When BiTiBO5 (C2/c, #15) is calculated with r²SCAN shifted to the HSE06 gap, the zero-frequency electronic refractive index is 2.36, the optical dielectric constant is 5.58, the RI at 589 nm is 2.47, the birefringence Δn at long wavelengths is 0.062, the birefringence at 589 nm is 0.065 and the Abbe number (ν_d) is 16.
When KMnCrSe3 (P21/m, #11) is calculated with r2SCAN, the conduction-band density-of-states effective mass is 8.3 m_0, the effective DOS N_c (T = 300 K) is 6e+20 per cm³, the energy offset of the next same-spin conduction band is 0.00 eV, the effective mass of a hole (m*_h) is 0.83 m_0, the valence-band density-of-states effective mass is 2.7 m_0 and the effective valence band density of states (300 K) is 1.1e+20 per cm³.
We ran r²SCAN+rVV10 on Tl4TeCl2 (I-42d) and found that its conduction-band density-of-states effective mass is 0.83 m_0, its effective DOS N_c (T = 300 K) is 1.9e+19 per cm³, its energy difference between the first and second conduction bands is 0.43 eV, its effective mass of a hole (m*_h) is 0.73 m_0, its valence-band density-of-states effective mass is 1.9 m_0 and its effective valence band density of states (300 K) is 6.3e+19 per cm³.
When KO2 (C2/c) is calculated with HSE06, the maximum absolute local magnetic moment on O (atomic-sphere integration) is 0.32 μB.